Computed values

Calculations on BeGaAsTe (I2$_1$2$_1$2$_1$) with r2SCAN+rVV10 yield a net moment of 0.00 μB/atom.

With r²SCAN, we obtain for the RuIrZn$_6$ (10$\bar{1}$0) surface (P$\bar{3}$m1) a surface energy of 1.15 J/m2.

Calculations on K2CaZrTe4 (P2/m) with r2SCAN+rVV10 yield a shear modulus of 19 GPa and a Young's modulus of 48 GPa.

With G0W0 with spin-orbit coupling, we obtain for BeIn2SiO6 (C2) a calculated band gap of 4.63 eV.

With the study of adsorption in BEEF-vdW (on RPBE's structures), we obtain for the PdSbO$_4$ (100) surface (I4$_1$md) (slab: large) a spread of the adsorption energy of OH over BEEF-vdW's ensemble of 0.16 eV, a spread of the adsorption energy of OOH over BEEF-vdW's ensemble of 0.32 eV and a spread of the adsorption energy of OH less that of OOH over BEEF-vdW's ensemble of 0.22 eV.

With r2SCAN+U, we obtain for Ba$_7$BiCu$_4$Ir$_4$O$_{24}$ (P$\bar{1}$) a calculated band gap of 0.38 eV.

With r²SCAN, we obtain for CsHfW$_2$Si$_6$N$_{12}$ (P$\bar{6}$2m) an energy of formation of -1.15 eV/atom.

With r2SCAN, against HSE06's band edges, we obtain for v$_{\mathrm{O}}$ in Y$_2$Zr$_5$O$_{13}$ (P1) a O vacancy's donor level below the conduction-band bottom of 0.97 eV and a defect's deepest level, from the nearer band edge of 0.97 eV.

With r²SCAN, we obtain for Sc$_2$Ru$_2$In (P4/mbm) a net moment of 0.00 μB/atom.

Calculations on the Ag$_2$ScAlHf$_2$Se$_8$ (111) surface (P222$_1$) with r²SCAN yield a surface energy of 0.50 J/m2.

With r2SCAN+rVV10, we obtain for the (111) surface of Sr4SiP4 (P-43n) (remark: may be polar) a surface energy of 1.17 J/m2.

With r2SCAN+rVV10, we obtain for B$_6$PoO$_{12}$ (R$\bar{3}$) an energy of formation of -2.09 eV/atom.

Calculations on H$_{\mathrm{i}}$ in Li$_7$CuGa$_8$Te$_{16}$ (P$\bar{4}$) with the study of a defect (r2SCAN, against HSE06's band edges) yield a defect's formation energy in mid-gap, under the growth that favours it of 1.85 eV.

With r²SCAN, we obtain for the double perovskite Ba$_2$InSbO$_6$ (211) surface a surface energy of 1.44 J/m2.

Calculations on Tl$_2$Ba$_3$O$_6$ (I4/mmm) with r²SCAN yield a density of 7.50 g/cm³, an energy above competing phases of 7 meV/atom and a cohesive energy of 4.43 eV/atom.

Calculations on La2Ni2Sn3Sb (Pmma) with r²SCAN yield an energy of formation of -0.72 eV/atom.